| Compound | Case | Functional | Remark | Result |
|---|---|---|---|---|
| substrate-free HfO2 film 2 cation layers thick, cut parallel to the (110) plane of the tetragonal P42/nmc crystal | lattice allowed to relax in the film plane, symmetry kept fixed, areas evaluated as cut, nothing adsorbed, axes of the 3.6 × 3.6 × 5.2 Å cell | r2SCAN+rVV10 | not checked against measurements; the film left that phase as it relaxed, and what it became depends on the search | slab energy in excess of the bulk crystal divided by the total area of both surfaces 2.557 J/m²; ΔE_tot w.r.t. the bulk P21/c phase 2202.4 meV per cation; magnitude of the vacuum-level step across the film 0.00 eV |
| Pca2_1 Hf0.5Zr0.5O2 (101) slab in vacuum (8 cation layers) | polar axis c, Hf and Zr in alternate planes, with 1 × (O²⁻ added on the positive face and O²⁻ taken off on the negative face) per 37 Å² cell | LDA on r2SCAN+rVV10 geometries | not checked against measurements; includes the effect of the field from its faces' net charge; it may have no barrier to the lower form; only metastable | slab energy in excess of the bulk crystal divided by the total area of both surfaces 2.178 J/m²; ΔE_tot w.r.t. the bulk P21/c phase 668.8 meV per cation; energy change relative to the bare film per pair of surface charges added (negative = favorable) 0.563 eV |
| Pca2_1 ZrO2 (111) slab in vacuum (3 cation layers) | uncapped film with its in-plane lattice relaxed, polar direction c, areas of the unrelaxed cut, sides named by that cut's polarization | one-shot HSE06 on r2SCAN+rVV10 orbitals and geometries | not checked against measurements; the film left that phase as it relaxed, and what it became depends on the search | slab energy in excess of the bulk crystal divided by the total area of both surfaces 0.944 J/m²; ΔE_tot w.r.t. the bulk P21/c phase 511.7 meV per cation |